Calculated properties

Task: estimate the CCSD(T)//ωB97X-D3(BJ) result for dissociative electron capture by gaseous HfCl₂Br to give HfCl₂ + Br⁻ (remark: not checked against measurements; spin-contaminated).
Answer: minimum energy thermochemically required for the reaction at 0 K 1.15 eV

Task: estimate the B2GP-PLYP-D3(BJ)//ωB97X-D3(BJ) result for the gas-phase dissociative ionization e⁻ + Ru(allyl)Br(CO) → Ru(allyl)(CO)⁺ + Br + 2 e⁻ (remark: not checked against measurements).
Answer: minimum energy thermochemically required for the reaction at 0 K 10.61 eV